First-principles data

Task: estimate the GGA-PBEsol result for the band of the O-H stretch of weakly hydrogen-bonded OH bonded to Si (the higher in wavenumber of 2 such; 2 modes per cell) at the reacting site after the step O-H* + HfBr4 → O-HfBr3* + HBr on alpha-cristobalite SiO2 (101) surface carrying 4.9 × 10¹⁴ single silanols/cm² (1.6 nm² surface cell) (remark: the product may have lower forms).
Answer: mean length of the bonds involved in the stretch 0.979 Å

Q: What does r2SCAN+rVV10 give for the band of the Si-H stretch of SiH bonded to three Si (one mode per cell) at the reacting site before the step H* + H* → H2(g) (at neighbouring atoms of two dimers in one row (Si-H and Ge-H)) on otherwise clean Si(001)-(2×1) surface (2.4 nm² surface cell)?
A: The mean length of the bonds involved in the stretch is 1.491 Å and the Cartesian force constant of the bonded pair projected onto the bond axis is 16.2 eV/Å².

Q: What does r2SCAN+rVV10 give for the band of the C-H stretch of CH2 bonded to C and N (the 3rd highest in wavenumber of 3 such; one mode per cell) at the reacting site after the step Hf(NEtMe)4 → Hf(NEtMe)3* + NEtMe* on bare β-Si3N4(0001) (1.5 nm² cell) (remark: the product may have lower forms)?
A: The mean length of the bonds involved in the stretch is 1.109 Å and the Cartesian force constant of the bonded pair projected onto the bond axis is 24.9 eV/Å².

Q: What does GGA-PBEsol give for the band of the O-H stretch of hydrogen-bonded OH bonded to two Hf (one mode per cell) at the reacting site after the step O-H* + SiMe3(NMe2) → O-SiMe3* + HNMe2 on hydroxylated (-111) face of monoclinic-phase HfO2 with singly coordinated OH at 2.3 nm⁻² and bridging OH at 2.3 nm⁻² (1.3 nm² surface cell) (remark: the product may have lower forms)?
A: The mean length of the bonds involved in the stretch is 1.020 Å.

Task: estimate the rev-vdW-DF2 result for the band of the antisymmetric Si-C stretch of CH3 bonded to Si (mixed with the rock of CH3 bonded to Si; 2 modes per cell) at the reacting site after the step Si-H* + SiMe3(NMe2) → Si-SiMe3* + HNMe2 on 4H-SiC(0001) surface with each topmost Si atom terminated by one H (1.0 nm² surface cell) (remark: the product may have lower forms).
Answer: mean length of the bonds involved in the stretch 1.894 Å

Q: What does rev-vdW-DF2 give for the band of the Ge-H stretch of GeH bonded to three Ge (2 modes per cell) at the reacting site before the step H2S(g) → SH* + H* (at two bonded surface atoms (bare Ge and bare Ge)) on otherwise H-saturated Ge(110) surface (1.4 nm² surface cell)?
A: The mean length of the bonds involved in the stretch is 1.563 Å.

Q: What does r2SCAN+rVV10 give for the band of the O-H stretch of weakly hydrogen-bonded OH bonded to two Al and Mo (one mode per cell) at the reacting site after the step O-H* + O-MoF5* → (O)2MoF4* + HF (earlier: MoF6 binds at O-H and loses F as HF) on hydroxylated α-Al2O3(0001), with 15.3 bridging OH per nm² (1.4 nm² cell) (remark: the product may have lower forms)?
A: The mean length of the bonds involved in the stretch is 0.963 Å, the Cartesian force constant of the bonded pair projected onto the bond axis is 48.4 eV/Å² and the HB length (H...O) is 2.30 Å.

Task: estimate the rev-vdW-DF2 result for the band of the Zr-F stretch of F bonded to Zr (6 modes per cell) on fluorinated monoclinic ZrO2(-111), with 18.0 F per nm² (1.3 nm² surface cell).
Answer: mean length of the bonds involved in the stretch 1.900 Å

Task: estimate the r2SCAN+rVV10 result for the band of the N-H stretch of weakly hydrogen-bonded NH2 bonded to Al and N (one mode per cell) at the reacting site after the step N2H4(g) → N2H3* + H* (at two bonded surface atoms (bare Al and bare N)) on clean AlN(10-10) (1.2 nm² surface cell) (remark: the product may have lower forms).
Answer: mean length of the bonds involved in the stretch 1.033 Å, Cartesian force constant of the bonded pair projected onto the bond axis 34.8 eV/Å² and HB length (H...N) 2.27 Å

Q: What does GGA-PBEsol give for the band of the Ru-N stretch of NH bonded to C and Ru (one mode per cell) at the reacting site after the step aniline → NHPh* + H* (aniline dissociates at a bond to H) on adsorbate-free Ru(0001) (1.0 nm² surface cell) (remark: the product may have lower forms)?
A: The mean length of the bonds involved in the stretch is 2.090 Å.

Q: What does rev-vdW-DF2 give for the band of the Ga-Cl stretch of Cl bonded to Ga (one mode per cell) at the reacting site after the step HfCl4 → HfCl3* + Cl* on bare GaAs(110) (1.4 nm² surface cell) (remark: the product may have lower forms)?
A: The mean length of the bonds involved in the stretch is 2.217 Å.